Simulation summary

Li4Zn4As3P [#8]
functional: HSE06
atomic volume: 16.4 Å³/atom

TiZn2Si [#123], (001)-plane biaxial strain: +2%
functional: SOGGA
atomic volume: 14.0 Å³/atom